Calculated properties

r2SCAN gives Mo3WO12 (space group Cm) (remark: doubtful: it includes the strain energy of another functional's geometry) a formation energy per atom of -2.1 eV/atom.
r2SCAN predicts that Cu₂Ge₃ (space group P6₃/mmc) has a formation energy per atom of 0.2 eV/atom.
r2SCAN predicts that TiW2MoCo8 (space group P3m1) has a formation energy per atom of 0.0 eV/atom.
PET-OMAD-S (machine-learned potential) gives Sn₂Ga₅ (space group C2/m) a formation energy per atom of 0.0 eV/atom.